We ran r²SCAN+rVV10 on In on the Sr site in Lu2O4Sr (space group Cmcm, no. 63) (sublattice concentration 1/4) and found that its substitution energy E_sub is 4.8 eV.
When Na on the Sr site in Ca2Cu2Sr (space group P4/mbm, no. 127) (sublattice concentration 1/6) is calculated with HSE06 hybrid DFT (remark: doubtful: it includes the strain energy of another functional's geometry), the substitution energy E_sub is 0.1 eV.
When Ru on the W site in hexagonal CW (sublattice concentration 1/18) is calculated with HSE06 hybrid DFT, the substitution energy E_sub is 1.3 eV.
We ran PET-OMAD-S (machine-learned potential) on Al on the Si site in a sheet of SiTe (sublattice concentration 1/18) and found that its substitution energy E_sub is -0.6 eV.